## Zn0.625Cd0.375S0.5625Se0.4375/GaAs0.6875P0.3125 on GaAs(110)
HSE06+SOC results
valence band offset (Zn0.625Cd0.375S0.5625Se0.4375 relative to GaAs0.6875P0.3125): -1.07 eV
computed band gap Eg of Zn0.625Cd0.375S0.5625Se0.4375: 2.27 eV
computed band gap Eg of GaAs0.6875P0.3125: 1.50 eV

## In(101) on HfO2(210) (polar orthorhombic hafnia structure)
r2SCAN+rVV10 results
interfacial spacing d: 2.10 Å

## PrRh2Si2 (space group I4/mmm)
DFT-r2SCAN results
G: 89 GPa
elastic modulus (E): 222 GPa

## P-4m2 Si3Ge (112) [diamond structure (110)] with an I41/amd TiO2 (112) overlayer, fit 3
r2SCAN+rVV10 with HSE06 band edges results
valence band offset (TiO2 relative to Si3Ge): -2.83 eV
conduction band offset (TiO2 relative to Si3Ge): -0.0603 eV

## interface between Ga3W and amorphous HfSiO4
r2SCAN with HSE06 band edges results
remark: a learned potential made the glass; doubtful
EF − Ev at the interface: 4.51 eV

## P6/mmm BaAg5 (11-21)/R-3c Ti2O3 (01-12)
r2SCAN+rVV10 results
work of separation: 1.16 J m-2
shortest interatomic distance across the interface: 2.58 Å
V_CPD: 0.363 eV

## P213 RuSi (100) with a Fm-3m CaO (100) overlayer
r2SCAN+rVV10 with HSE06 band edges results
valence band offset (CaO relative to RuSi): -1.95 eV
conduction band offset (CaO relative to RuSi): 2.67 eV

## F-43m BN (111)B/Cmc21 Al4CO4 (110)
r2SCAN+rVV10 results
work of separation: 2.06 J m-2
shortest interatomic distance across the interface: 1.33 Å
interfacial dipole: 0.0688 eV